Simulation summary

1. NbCuCs2S4 in Fddd: r2SCAN+rVV10 sulfur electric field gradient (Vzz) 3.85 ×10²¹ V/m², electric field gradient asymmetry η at the sulfur nucleus 0.45, S NQCC (absolute value) 6.46 MHz, maximum sulfur nuclear quadrupole resonance (NQR) frequency 3.34 MHz
2. TiCaTlCl6 in C2/c: r2SCAN+U+rVV10 titanium electric field gradient (Vzz) 8.68 ×10²¹ V/m², electric field gradient asymmetry η at the titanium nucleus 0.05, Ti NQCC (absolute value) 51.9 MHz, maximum titanium nuclear quadrupole resonance (NQR) frequency 11.1 MHz
3. VPdTe6 in P-1: r2SCAN+rVV10 palladium electric field gradient (Vzz) 1.90 ×10²¹ V/m², electric field gradient asymmetry η at the palladium nucleus 0.29, Pd NQCC (absolute value) 30.4 MHz, maximum palladium nuclear quadrupole resonance (NQR) frequency 8.97 MHz, vanadium electric field gradient (Vzz) -2.32 ×10²¹ V/m², electric field gradient asymmetry η at the vanadium nucleus 0.98
4. WNaCs2Cl6 in Fm-3m: r2SCAN+U+rVV10 cesium electric field gradient (Vzz) 0.005 ×10²¹ V/m², electric field gradient asymmetry η at the cesium nucleus 0.00, Cs NQCC (absolute value) 0.0004 MHz, maximum cesium nuclear quadrupole resonance (NQR) frequency 0.0001 MHz, sodium electric field gradient (Vzz) 0.00 ×10²¹ V/m², tungsten electric field gradient (Vzz) 0.01 ×10²¹ V/m²